Simulation summary

(NH4)2NaGaF6 [Fm-3m] was studied in r²SCAN, where its B/G ratio equals 2.47, its longitudinal wave velocity equals 5.09 km/s, its transverse elastic wave velocity v_t equals 2.61 km/s, its v_m equals 2.93 km/s, its Debye characteristic temperature equals 428 K and its minimum lattice thermal conductivity equals 1.4 W/m-K.